DFT results

formula, case, functional, remark, shortest nonbonded distance from adsorbate H to surface F [Å]
"EtSH adsorbed on TiN(111), with a full layer of F in the places of the next N", "coverage 1.08 per nm², intact", r2SCAN+rVV10, an idealized termination, 2.49